Computed values

When the Ta-Ru-Co compound TaRuCo [P6₃/mmc] (+3% uniaxial strain along [0001], other dimensions held) is calculated with GGA-PBEsol (remark: without LO-TO splitting), the top zone-centre optical mode is 251 cm-1. We ran HSE06 hybrid DFT on BaCaCu2Zn2 [P-3m1] (remark: without LO-TO splitting) and found that its top zone-centre optical mode is 193 cm-1.